compound	space group	system	theory	remark	result
VTiO4	Cmmm, No. 65	neutral missing Ti atom, 24-atom supercell at +1% (001) epitaxial strain ({001} in tetragonal indexing), pure-element chemical potentials	LDA	doubtful: it includes the strain energy of another functional's geometry	defect formation enthalpy ΔHf 8.52 eV
ordered Ga0.5Al0.5Sb	R3m, No. 160	(11-20) face, d_slab = 8.8 Å	PBE0@PBE	-	calculated direct gap Eg,dir 2.171 eV
BiNbLi2O6	R3, No. 146	neutral missing Li atom (3-fold site), 40-atom supercell, elemental reference states	PBE	-	defect formation enthalpy ΔHf 5.20 eV
ordered Mg0.5Zn0.5O	P-4m2, No. 115	neutral missing Mg atom, 64-atom supercell	PBE	-	net spin magnetic moment per cell 2 μ_B; max. atomic spin moment ms 0.276 μ_B
ZrSiC2	R3m, No. 160	neutral missing Si atom, 28-atom supercell	LAK	doubtful: the moment doesn't fit the electron count, so bands are partly filled on this k-mesh	net spin magnetic moment per cell 2.445 μ_B; max. atomic spin moment ms 0.294 μ_B
NbSiC2	Cm, No. 8	(11-20) biaxial strain ε∥ = +1.2%, ordered-cell indexing	PBE	-	cell parameter a 5.642 angstrom; unit-cell parameter b 3.195 angstrom; c 11.15 angstrom
Na2TaNbO6	P4/m	-	optB86b-vdW	doubtful: it includes the strain energy of another functional's geometry	E_form -2.78 eV atom⁻¹
Mg2WB6	P6/mmm	Cd substituting for Mg, 1 in 8	PBEsol	-	density of electronic states g(E) within roughly 0.4 eV on either side of the Fermi level 0.227 states/eV per atom
In2TeSe	P63mc	sheet, 1 layer	r2SCAN+D3(BJ)	-	E_form -0.48 eV atom⁻¹
Al2PAs	Cm	Cd substituting for Al (site 5 of 6), 8.33% Cd	r²SCAN	-	cell parameter a 17.48 angstrom; unit-cell parameter b 3.914 angstrom; c 7.927 angstrom; mean dopant-site bond length (CN = 4) 2.578 angstrom; per-atom volume change ΔV/V0 1.609 %
GaAlSc3N5	Imm2, No. 44	-	r²SCAN	-	highest phonon frequency at q = 0 for the cell used in the calculation 701.2 1/cm
FeOCl-type zirconium nitride bromide	-	2D slab, 2-layer-thick film	PBE+D3(BJ)	-	CBM depth below vacuum 4.56 eV
CuAl	P-1, No. 2	-	PBE	-	density of electronic states g(E) within roughly 0.4 eV on either side of the Fermi level 0.205 states/eV per atom
GaBAsSb	R3m, No. 160	(11-20) face, d_slab = 7.7 Å	PBEsol	-	calculated VBM–CBM gap 0.53 eV
Mg5Zn2Se7	Immm	-	PBEsol	-	mean atomic volume 19.7 A^3/atom
Ga3InCd2O8	R-3m, No. 166	N substitutional on O (next to 1 Cd and 3 Ga), 1-in-16 replacement	PBEsol	-	ΔE_sub 4.87 eV